Simulation summary

Fe2In3 (P-3m1) (+2% biaxial strain in the (0001) plane, other dimensions held) was studied in PBEsol, where its average nearest-neighbor distance ⟨d_NN⟩ equals 2.584 Å, its smallest first-neighbour distance of indium equals 2.563 Å and its longest In bond length in the first coordination shell equals 3.303 Å.
Within r2SCAN, ordered ZnInAsSe₀.₅S₀.₅ (Pm) (+2.25% [100]/[010] shear strain) is found to have an average nearest-neighbor distance ⟨d_NN⟩ of 2.479 Å, a smallest first-neighbour distance of zinc of 2.420 Å and a longest Zn bond length in the first coordination shell of 2.584 Å.
Within r2SCAN, PbSi₃ (Pmmn) (in the SnSi₃ lattice) is found to have an average nearest-neighbor distance ⟨d_NN⟩ of 2.384 Å and an average distance from the Pb site to its 4 nearest neighbors of 2.614 Å.
CaLu₃Se₄ (Cmmm) (in the CaLa₃Se₄ lattice) was studied in PBEsol, where its average nearest-neighbor distance ⟨d_NN⟩ equals 2.956 Å and its average distance from the Lu site to its 6 nearest neighbors equals 2.968 Å.